oxygen vacancy with incorporated sulfur near the interface between amorphous HfO₂ and the amorphous InGa₃Zn₂O₈ beneath it (0.2 Å into the amorphous HfO2 from interface 1) was studied in TASK (remark: one site in one model; one charge is only metastable; the glass itself may hold the carrier; includes a wider rearrangement of the stack; its depth differs with its charge; the same calculation in HSE06 missed its lab check), where its E(+4/+3) − E_V, with E_V of amorphous InGa₃Zn₂O₈ equals 3.34 eV.
O vacancy in the vicinity of the a-InGa₃Zn₂O₈/a-Al₂O₃ interface (6.5 Å into the amorphous InGa3Zn2O8 from interface 2, at a site bonded to 1 Ga + 2 In + 1 Zn) was studied in HSE06 (remark: one site in one model; one charge is only metastable; the glass itself may hold the carrier; a nearby site is lower; a lower state of another sort isn't counted; not converged with the cell's size; a lower structure may be missing; this method missed its lab check), where its E(+2/+1) − E_V, with E_V of amorphous InGa₃Zn₂O₈ equals 3.46 eV, its (+2/+1) charge transition level below the CBM of amorphous InGa₃Zn₂O₈ equals -0.60 eV, its E(+2/+1) − E_V, with E_V of amorphous Al₂O₃ equals 3.05 eV and its (+2/+1) charge transition level below the CBM of amorphous Al₂O₃ equals 2.39 eV.